Simulation summary

HSE06 run on NaFeF3 in Pnma, (100) surface, 5.7 Å film finished: magnetic moment = 0.8 μ_B/atom
r2SCAN run on HfTi₃Ge₂Si₆ in C2, As atom occupying a Ge lattice site (10-fold site), 1 in 6 finished: a-axis length = 4.912 Å, cell length b = 8.434 Å, c-axis length = 8.660 Å, average of the 10 shortest interatomic distances from the doping site = 2.742 Å, volume change per atom = -0.085 %